[DFT-LDA] rutile TiO₂ with 1 Ti replaced by Al and 1 interstitial hydrogen in a supercell of 8 formula units, lowest arrangement found, (001) film at +2% biaxial strain, space group P1, the ideal rutile cell's axes a ≤ b (remark: the same calculation in r2SCAN+rVV10 missed its lab check; r2SCAN+rVV10 missed a lab check of how strain shifts anatase's soft mode; undoped rutile TiO2 comes out much too soft): soft-mode frequency along the a axis = 119 cm-1, soft-mode frequency ωs in the b direction = 102 cm-1, soft-mode frequency (E ∥ c) = 102 cm-1, relative contribution of the soft mode to the lattice dielectric constant along a = 0.12, fractional soft-mode contribution to ε_ion along b = 0.19, fraction of the c-axis ionic permittivity due to the soft mode = 0.13